Simulation summary

Task: estimate the transition-state theory on optB88-vdW//r2SCAN+rVV10 result for the reaction Hf(NMe2)4 → C8H23HfN4* + H* (by C-H scission; Hf(NMe2)4 = tetrakis(dimethylamido)hafnium) at a full inhibitor layer of benzenethiol (bound by PhSH → C6H5* + S* + ½ H2; 2.0 per nm²), less one molecule per cell, on W(110) (clean surface) (1.48 nm² supercell, gas pressure 10 Pa) (remark: not checked against measurements; with estimated vibrations).
Answer: activation energy for reaction out of the adsorbed state from the Arrhenius equation at 250 °C 0.61 eV, log10 of the forward rate constant from the adsorbed state (s⁻¹) at 250 °C 7.2, log10(k_−1/s⁻¹) for the reverse step at 250 °C 2.9 and log10 of the fraction of impinging molecules that react at 250 °C -2.1

Task: estimate the r2SCAN meta-GGA result for a nearest-neighbor Mg(Si)–Hᵢ pair in low quartz (SiO₂) (spin magnetic moments of 1 and 0 μB in charge states +2 and +1, respectively) (remark: it has rearranged away from the named sites; the same atoms are lower as another defect; one charge would lose its carrier to a band; this method missed its lab check).
Answer: transition level ε(2+/1+) measured from the VBM -0.30 eV and transition level ε(2+/1+) measured down from the CBM 6.91 eV